A neutral H interstitial defect in Pt3Te8 (R-3, no. 148) (33-atom host supercell) was studied in optB88-vdW, where its density of states within about 0.4 eV of the Fermi level equals 0.459 states/eV per atom.
Si4C (Imm2) was studied in LDA, where its density of states within about 0.4 eV of the Fermi level equals 0.072 states/eV per atom.
Ru substituting for Pd in A15 V3Pd (Pm-3n) (1 in 8) was studied in HSE06, where its density of states within about 0.4 eV of the Fermi level equals 0.811 states/eV per atom.
Within HSE06, a neutral Zn vacancy (13-fold site) in Pt5Zn6 (Immm) (33-atom cell) is found to have a density of states within about 0.4 eV of the Fermi level of 0.201 states/eV per atom.
Within PBEsol, K2IrBr6 (Fm-3m, no. 225) is found to have a density of states within about 0.4 eV of the Fermi level of 0.724 states/eV per atom.
Within optPBE-vdW, a neutral Cr vacancy in TiTaCr4 (F-43m) (24-atom cell) is found to have a density of states within about 0.4 eV of the Fermi level of 0.898 states/eV per atom.
Within LDA (VWN), a P atom occupying a Se lattice site (site 2 of 2) in Zr3S3Se2Te (P3m1, no. 156) (with 25% phosphorus) is found to have a density of states within about 0.4 eV of the Fermi level of 0.250 states/eV per atom.
A two-dimensional structure of NbS2 was studied in LDA, where its density of states within about 0.4 eV of the Fermi level equals 0.501 states/eV per atom.
TiRuSi (Pnma, no. 62) was studied in MS-PBEl, where its density of states within about 0.4 eV of the Fermi level equals 0.439 states/eV per atom.
Within GFN1-xTB (tight binding), a Cl atom occupying a S lattice site (site 7 of 8) in NbW3S8 (Pm, no. 6) (substituted fraction x = 1/32) is found to have a density of states within about 0.4 eV of the Fermi level of 0.380 states/eV per atom.
Neutral Se on the Sn site in LaSnSe (I4/mmm, no. 139) (30-atom host supercell) was studied in r2SCAN+SOC, where its density of states within about 0.4 eV of the Fermi level equals 0.403 states/eV per atom.
A Ni atom occupying a Fe lattice site in full-Heusler FeCo2Ge (with 25% nickel) was studied in HSE06, where its density of states within about 0.4 eV of the Fermi level equals 0.128 states/eV per atom, its spin polarisation near the Fermi level equals 88.12 %, its net spin moment of the cell equals 22 μB and its largest spin moment on one atom equals 3.311 μB.